DFT (r2SCAN) gives boron substituting for silicon adjacent to the carbon vacancy (B_Si–V_C) in 4H-silicon carbide in P6_3mc (4H polytype, charge +1, C3v symmetry, local vibrational mode: the only one, mostly of atoms other than the defect's B, 2-fold degenerate, in a phonon gap) (remark: its lab check passed, but had no case like this) an isotope shift of the harmonic wavenumber (¹⁰B in place of ¹¹B at the defect's B) of 2.0 cm-1.
DFT (r2SCAN) predicts that silicon substituting for hafnium adjacent to hydrogen in an interstitial position (Si_Hf–H_i) in monoclinic hafnia (charge -1, C1 symmetry, local vibrational mode: the 4th highest of 6, a bend or wag of H across its bond to Si) (remark: its lab check passed, but had no case like this) has an isotope shift of the harmonic wavenumber (³⁰Si in place of ²⁸Si at the defect's Si) of -5.9 cm-1 and an isotope shift of the harmonic wavenumber (¹⁸O in place of ¹⁶O at an O 1.63 Å from the defect's Si) of -3.2 cm-1.
DFT (r2SCAN) gives N on O's site in bixbyite In2O3 in Ia-3 (charge 0, C1 symmetry, local vibrational mode: the only one, mainly a stretch of In-N) (remark: its lab check passed, but had no case like this; may lie within the host's longitudinal optical band) an isotope shift of the harmonic wavenumber (¹⁸O in place of ¹⁶O at a nearby O) of -3.1 cm-1.
DFT (r2SCAN) gives a substitutional aluminum impurity adjacent to carbon in an interstitial position (Al_Si–C_i) in silicon (charge 0, C2v symmetry, local vibrational mode: the 2nd highest of 3, shared by the defect's C and Al) an isotope shift of the harmonic wavenumber (¹³C in place of ¹²C at the defect's C) of -21.2 cm-1.
DFT (r2SCAN) predicts that C on Si's site next to interstitial Na in α-quartz SiO2 in P3221 (charge 0, C1 symmetry, local vibrational mode: the highest of 2, mainly a stretch of O-C) (remark: its lab check passed, but had no case like this) has an isotope shift of the harmonic wavenumber (¹³C in place of ¹²C at the defect's C) of -20.8 cm-1 and an isotope shift of the harmonic wavenumber (¹⁸O in place of ¹⁶O at an O 1.32 Å from the defect's C) of -32.0 cm-1.
DFT (r2SCAN) gives boron substituting for gallium adjacent to zinc substituting for gallium (B_Ga–Zn_Ga) in gallium nitride (charge -1, C1 symmetry, local vibrational mode: the 6th highest of 8, in a phonon gap) (remark: its lab check passed, but had no case like this) an isotope shift of the harmonic wavenumber (¹⁰B in place of ¹¹B at the defect's B) of 4.2 cm-1.